Calculations on Ba₂Ga₂SiO₇ in P2₁, monoclinic with r²SCAN yield an average Bader volume per Ba atom of 24.3 Å^3, an average Bader volume per Ga atom of 9.1 Å^3, an average Bader volume per Si atom of 2.9 Å^3 and an average Bader volume per O atom of 16.5 Å^3.
Calculations on C₁₂H₁₂ClNO₅ in P2₁, monoclinic with r2SCAN+rVV10 yield a heat of formation of -0.4 eV/atom.
Calculations on AgRhSe₂ in P6₃/mmc, hexagonal with r²SCAN yield a shear modulus of 18.3 GPa, a Young's modulus of 51.2 GPa, a Poisson's ratio ν of 0.39, a crystal density of 6.86 g/cc, a B of 76.3 GPa and a universal anisotropy of 8.5.
Calculations on Nb2MnFe3 in P63/mmc with r²SCAN yield a shear modulus of 91.0 GPa, a Young's modulus of 230 GPa, a Poisson's ratio ν of 0.27, a crystal density of 8.22 g/cc, a B of 164 GPa and a universal anisotropy of 0.14.
With r²SCAN, we obtain for Mg3Au3Zn2 in Immm an interband contribution to ε2 at 0.5 eV of 100, an interband contribution to ε2 at 0.75 eV of 50, an interband contribution to ε2 at 1 eV of 36, an interband contribution to ε2 at 1.25 eV of 29, an interband contribution to ε2 at 1.5 eV of 21 and an interband contribution to ε2 at 2 eV of 13.
With r²SCAN, we obtain for SrLa₂MgCo in P4/mmm, tetragonal a g(EF) of 0.70 per eV per atom.
With r2SCAN+rVV10, we obtain for UScPo₃ in Cmcm, orthorhombic a Vzz at the Sc nucleus of -1.00 ×10²¹ V/m², a ηQ(Sc) of 0.08, an abs(CQ) for Sc of 5.32 MHz and a max. NQR freq. (Sc) of 1.14 MHz.
Calculations on Sr₄CoMn₂O₉ in P1, triclinic with r2SCAN+U shifted to the HSE06 gap yield a n∞ of 2.08, a high-frequency dielectric constant ε∞ of 4.33, a real refractive index (589 nm) of 2.15, a long-wavelength refractive-index anisotropy of 0.114, an optical birefringence at 589 nm of 0.135 and a reciprocal dispersive power of 20.
With r²SCAN, we obtain for α-sodium metavanadate in C2/c, monoclinic a shortest V–O distance of 1.63 Å and a shortest Na–O distance of 2.31 Å.
With r2SCAN+rVV10, we obtain for C4H8ClN in P21/c an n-type DOS effective mass of 5.9 mₑ, a Nc at 300 K of 3.6e+20 cm⁻³, a splitting between the lowest and second-lowest conduction bands of 0.00 eV, a valence-band hole effective mass of 7.9 mₑ, a m*_DOS,h of 9.5 mₑ and a NV (300 K) of 7.3e+20 cm⁻³.
With r²SCAN, we obtain for YSc₂Ga₄ in Immm, orthorhombic an interband contribution to ε2 at 3 eV of 9.3 and an interband contribution to ε2 at 5 eV of 11.
Calculations on Eu₂BN₂I in P2₁/m, monoclinic with r²SCAN yield an average Bader volume per Eu atom of 21.2 Å^3, an average Bader volume per B atom of 3.9 Å^3, an average Bader volume per N atom of 21.5 Å^3 and an average Bader volume per I atom of 47.9 Å^3.